| Crystal | Space group | Case | Method | Result |
|---|---|---|---|---|
| CrSeO6 | P4/mmm | - | r2SCAN | formation energy from the elements -0.54 eV atom⁻¹ |
| Mo6Al7 | R-3m | - | PET-OMat-S (machine-learned potential) | shear modulus (VRH average) 90.99 GPa; modulus of elasticity (Hill average) 229.8 GPa; elastic stiffness coefficient c11 298.8 GPa; elastic stiffness coefficient c12 90.22 GPa; elastic stiffness coefficient c13 87.63 GPa; elastic stiffness coefficient c33 326.5 GPa |
| Sr2Ge3Se8 | C2/m | at 1 GPa | LDA | density of states within about 0.4 eV of the Fermi energy 0.339 states/eV per atom |
| NbRh2 | I4/mmm | - | RPA@r²SCAN | formation energy from the elements -0.29 eV atom⁻¹ |
| Be4FeSn | F-43m | - | PET-OMat-S (machine-learned potential) | formation energy from the elements 0.01 eV atom⁻¹ |
| Ag2SnCl6 | R-3 | - | HSE06+D3(BJ) | calculated lowest direct bandgap 3.498 eV |
| Sc2CoIn8 | P4/mmm | - | r2SCAN | volume 21.6 Å^3/atom |
| Nb3Ir4Ge4 | Immm | - | PBEsol | density of states within about 0.4 eV of the Fermi energy 0.548 states/eV per atom |
| VSnIrS6 | Cm | - | HSE06+D3(BJ) | calculated lowest direct bandgap 1.016 eV |
| ordered ZrS0.25Se1.5Te0.25 | Cm | - | r²SCAN+D3(BJ) | formation energy from the elements -1.38 eV atom⁻¹ |
| Sc2FeGa4Sn2 | I4/mmm | - | LDA | volume 17.8 Å^3/atom |
| U2N3I3 | Pm | - | LDA+U | net spin moment 0.08 μB/atom |
| Au3Sn | Fm-3m | - | SCAN | formation energy from the elements 0.01 eV atom⁻¹ |
| LaYMn4Si4 | P4/mmm | - | PBE | calculated Eg sampled on the k-grid (possibly larger than the full-zone gap, set to 0 when less than 0.1 eV) 0.00 eV |
| La4GaSnGe4 | P4/m | - | optPBE-vdW | volume 26.5 Å^3/atom |
| TaMoSi2C4 | P3m1 | at 6 GPa | HSE12s | density of states within about 0.2 eV of the Fermi energy 0.301 states/eV per atom |